Calculated properties

When CoWP₂ [P6₃/mmc] is calculated with DFT-HSE06, the calculated band gap is 0.00 eV.